Computed values

Task: estimate the r2SCAN+rVV10 result for the reaction Ta(NtBu)(NMe2)3 → C10H26N4Ta* + H* (by C-H scission; Ta(NtBu)(NMe2)3 = (tert-butylimido)tris(dimethylamido)tantalum) at a full inhibitor layer of (dimethylamino)trimethylsilane (bound by SiMe3(NMe2) → SiC5H14N* + ½ H2; 1.9 per nm²) on bare (0001) face of ruthenium (1.57 nm² cell) (remark: not checked against measurements; the inhibitors move aside, over an unknown barrier).
Answer: reaction energy (from the separated reactants to the adsorbed products) 0.05 eV

Q: What does r2SCAN+rVV10 give for the reaction CH3S* → CH3* + S* at a full inhibitor layer of methanethiol (bound by MeSH → CH3S* + ½ H2; 7.8 per nm²) on bare (110) face of molybdenum (1.54 nm² cell) (remark: this method missed its lab check on layers' densities and losses; the products may lie far above their lowest places)?
A: The reaction energy (to the adsorbed products) is -0.16 eV.